Computed values

[PET-OMat-S (machine-learned potential)] Mo3Co (Pm-3n): shear modulus (Hill average) = 96.95 GPa, Young's modulus (Hill average) = 256.4 GPa, elastic constant C11 = 423.2 GPa, elastic constant C12 = 149.5 GPa, elastic constant C44 = 76.75 GPa, Poisson's ratio (Hill average) = 0.323
[LDA] wurtzite AlP (P63mc): shear modulus (Hill average) = 47.70 GPa, Young's modulus (Hill average) = 121.3 GPa, elastic constant C11 = 158.8 GPa, elastic constant C12 = 60.33 GPa, elastic constant C13 = 44.40 GPa
[PET-OMAD-S (machine-learned potential)] Al3PAs2 (P3m1), on the lattice of Ga3PAs2: shear modulus (Hill average) = 37.90 GPa, Young's modulus (Hill average) = 97.50 GPa, elastic constant C11 = 135.1 GPa, elastic constant C12 = 51.50 GPa, elastic constant C13 = 42.15 GPa, elastic constant C33 = 142.8 GPa
[PET-OMat-S (machine-learned potential)] rock salt TiC (Fm-3m): shear modulus (Hill average) = 161.0 GPa, Young's modulus (Hill average) = 395.0 GPa, elastic constant C11 = 482.2 GPa, elastic constant C12 = 120.5 GPa, elastic constant C44 = 149.0 GPa, Poisson's ratio (Hill average) = 0.227 [experimental value: shear modulus 184 GPa, Young's modulus 450 GPa (fibre), C11 500 GPa (NaCl structure), C12 113 GPa (cubic, single crystal, 298 K), C44 175 GPa (cubic, single crystal, 298 K), Poisson's ratio 0.19 (face centered cubic)]
[PET-OMAD-S (machine-learned potential)] Sn3Si5 (C2/c): shear modulus (Hill average) = 31.69 GPa, Young's modulus (Hill average) = 81.50 GPa, Poisson's ratio (Hill average) = 0.286, Vickers hardness (empirical estimate) = 4.785 GPa, longitudinal speed of sound in a polycrystal = 5.056 km/s, transverse speed of sound in a polycrystal = 2.768 km/s
[PET-OMat-S (machine-learned potential)] BaTiS2H2 (Pmm2): shear modulus (Hill average) = 43.48 GPa, Young's modulus (Hill average) = 109.0 GPa
[PET-MAD-S 1.6 (machine-learned potential)] BaI2 (Fm-3m): shear modulus (Hill average) = 6.55 GPa, Young's modulus (Hill average) = 17.82 GPa, elastic constant C11 = 38.66 GPa, elastic constant C12 = 12.68 GPa, elastic constant C44 = 3.98 GPa, Poisson's ratio (Hill average) = 0.361
[SevenNet-0 (machine-learned potential)] La2RuAlO6 (P4/mmm): shear modulus (Hill average) = 58.83 GPa, Young's modulus (Hill average) = 160.6 GPa, elastic constant C11 = 306.8 GPa, elastic constant C12 = 164.5 GPa, elastic constant C13 = 134.5 GPa, elastic constant C33 = 301.2 GPa
[MACE-MPA-0 (machine-learned potential)] Ga5AlAs5Bi (P3m1): shear modulus (Hill average) = 25.40 GPa, Young's modulus (Hill average) = 66.43 GPa, elastic constant C11 = 92.29 GPa, elastic constant C12 = 44.53 GPa, elastic constant C13 = 32.77 GPa, elastic constant C33 = 114.0 GPa
[PET-MAD-S 1.6 (machine-learned potential)] Hf2Zr2S7Se (Cm): shear modulus (Hill average) = 29.05 GPa, Young's modulus (Hill average) = 71.59 GPa, Poisson's ratio (Hill average) = 0.232, longitudinal speed of sound in a polycrystal = 4.129 km/s, transverse speed of sound in a polycrystal = 2.438 km/s, elastic Debye temperature = 279.3 K
[PET-OMat-S (machine-learned potential)] Ni2CoPd (P4/mmm): shear modulus (Hill average) = 83.03 GPa, Young's modulus (Hill average) = 217.2 GPa, elastic constant C11 = 333.6 GPa, elastic constant C12 = 84.39 GPa, elastic constant C13 = 152.4 GPa, elastic constant C33 = 253.9 GPa
[PET-OMat-S (machine-learned potential)] Mn2HgTe3 (Imm2) (remark: not the ground state): shear modulus (Hill average) = 12.79 GPa, Young's modulus (Hill average) = 34.17 GPa, Poisson's ratio (Hill average) = 0.336, longitudinal speed of sound in a polycrystal = 3.001 km/s, transverse speed of sound in a polycrystal = 1.492 km/s, elastic Debye temperature = 154.8 K
[SevenNet-l3i5 (machine-learned potential)] VTaC2 (P4/mmm): shear modulus (Hill average) = 152.2 GPa, Young's modulus (Hill average) = 393.8 GPa, elastic constant C11 = 510.7 GPa, elastic constant C12 = 256.8 GPa, elastic constant C13 = 161.3 GPa, elastic constant C33 = 691.0 GPa
[PET-OMat-S (machine-learned potential)] Fe2Co7Pd (P3m1): shear modulus (Hill average) = 53.09 GPa, Young's modulus (Hill average) = 142.1 GPa, elastic constant C11 = 244.0 GPa, elastic constant C12 = 140.3 GPa, elastic constant C13 = 73.05 GPa, elastic constant C33 = 263.9 GPa
[PBEsol] Ga4Al2N5Sb (Pm): shear modulus (Hill average) = 67.41 GPa, Young's modulus (Hill average) = 170.6 GPa
[MACE-MPA-0 (machine-learned potential)] AuGaSe2 (P3m1): shear modulus (Hill average) = 7.49 GPa, Young's modulus (Hill average) = 21.30 GPa, elastic constant C11 = 50.17 GPa, elastic constant C12 = 37.29 GPa, elastic constant C13 = 43.65 GPa, elastic constant C33 = 84.47 GPa
[PBE] Sc3GaC (Pm-3m): shear modulus (Hill average) = 85.65 GPa, Young's modulus (Hill average) = 200.3 GPa, elastic constant C11 = 230.4 GPa, elastic constant C12 = 36.26 GPa, elastic constant C44 = 78.79 GPa, Poisson's ratio (Hill average) = 0.169
[PET-MAD-S 1.6 (machine-learned potential)] HgSrN (P4_2/mmc): shear modulus (Hill average) = 26.82 GPa, Young's modulus (Hill average) = 69.66 GPa, elastic constant C11 = 131.0 GPa, elastic constant C12 = 50.98 GPa, elastic constant C13 = 25.26 GPa, elastic constant C33 = 79.36 GPa
[SevenNet-l3i5 (machine-learned potential)] Y4AsO4Cl (C2/m): shear modulus (Hill average) = 29.04 GPa, Young's modulus (Hill average) = 76.82 GPa
[MACE-MPA-0 (machine-learned potential)] IrCoNiAl3 (P3m1): shear modulus (Hill average) = 77.33 GPa, Young's modulus (Hill average) = 204.7 GPa, elastic constant C11 = 321.8 GPa, elastic constant C12 = 136.9 GPa, elastic constant C13 = 115.0 GPa, elastic constant C33 = 365.7 GPa
[PET-OMAD-S (machine-learned potential)] YGa2AlN4 (P2/m): shear modulus (Hill average) = 99.13 GPa, Young's modulus (Hill average) = 252.8 GPa, Poisson's ratio (Hill average) = 0.275, longitudinal speed of sound in a polycrystal = 7.196 km/s, transverse speed of sound in a polycrystal = 4.008 km/s, elastic Debye temperature = 607.3 K
[MACE-MPA-0 (machine-learned potential)] rock-salt ScS (Fm-3m): shear modulus (Hill average) = 62.18 GPa, Young's modulus (Hill average) = 155.8 GPa, elastic constant C11 = 262.7 GPa, elastic constant C12 = 26.52 GPa, elastic constant C44 = 39.26 GPa, Poisson's ratio (Hill average) = 0.253
[PET-OMat-S (machine-learned potential)] ThAu2Al2 (P4/nmm): shear modulus (Hill average) = 48.98 GPa, Young's modulus (Hill average) = 128.4 GPa, elastic constant C11 = 174.6 GPa, elastic constant C12 = 72.46 GPa, elastic constant C13 = 89.16 GPa, elastic constant C33 = 166.6 GPa
[r2SCAN+D3(BJ)-ATM] ScInO3 (R3c): shear modulus (Hill average) = 76.67 GPa, Young's modulus (Hill average) = 202.1 GPa, elastic constant C11 = 312.6 GPa, elastic constant C12 = 160.6 GPa, elastic constant C13 = 124.0 GPa
[MACE-MPA-0 (machine-learned potential)] CrTi2VC4 (C2/m): shear modulus (Hill average) = 190.5 GPa, Young's modulus (Hill average) = 468.6 GPa, Poisson's ratio (Hill average) = 0.230, longitudinal speed of sound in a polycrystal = 9.874 km/s, transverse speed of sound in a polycrystal = 5.846 km/s, elastic Debye temperature = 920.4 K
[PBEsol] Hg2SeS (P-4m2): shear modulus (Hill average) = 14.16 GPa, Young's modulus (Hill average) = 39.16 GPa, elastic constant C11 = 81.69 GPa, elastic constant C12 = 35.08 GPa, elastic constant C13 = 50.55 GPa, elastic constant C33 = 66.12 GPa
[PBE] In2GeSiO7 (Cm): shear modulus (Hill average) = 50.22 GPa, Young's modulus (Hill average) = 133.4 GPa
[MACE-MPA-0 (machine-learned potential)] LaY3Si6N8O6 (Cm): shear modulus (Hill average) = 89.81 GPa, Young's modulus (Hill average) = 228.0 GPa, Poisson's ratio (Hill average) = 0.270, longitudinal speed of sound in a polycrystal = 8.028 km/s, transverse speed of sound in a polycrystal = 4.510 km/s, elastic Debye temperature = 648.0 K
[CHGNet 0.3.0 (machine-learned potential)] Al2O3 (R-3): shear modulus (Hill average) = 97.36 GPa, Young's modulus (Hill average) = 243.9 GPa, elastic constant C11 = 371.0 GPa, elastic constant C12 = 129.4 GPa, elastic constant C13 = 64.38 GPa, elastic constant C33 = 261.7 GPa [experimental value: Al2O3 (sapphire, R-3c): Young's modulus 370 GPa (single crystal); Al2O3 (α, R-3c): shear modulus 150 GPa (long fibre, about 10 um diameter)]
[PBEsol] Cu2HOI (Pnma): shear modulus (Hill average) = 11.69 GPa, Young's modulus (Hill average) = 31.24 GPa, Poisson's ratio (Hill average) = 0.337, longitudinal speed of sound in a polycrystal = 3.009 km/s, transverse speed of sound in a polycrystal = 1.493 km/s
[SevenNet-l3i5+D3(BJ) (machine-learned potential)] In2PAs (P-4m2): shear modulus (Hill average) = 27.98 GPa, Young's modulus (Hill average) = 72.71 GPa, elastic constant C11 = 101.3 GPa, elastic constant C12 = 33.89 GPa, elastic constant C13 = 45.77 GPa, elastic constant C33 = 90.74 GPa
[PET-OMat-S (machine-learned potential)] CoIn2TiO6 (P-6m2): shear modulus (Hill average) = 51.52 GPa, Young's modulus (Hill average) = 138.1 GPa, elastic constant C11 = 226.8 GPa, elastic constant C12 = 142.0 GPa, elastic constant C13 = 100.5 GPa, elastic constant C33 = 179.8 GPa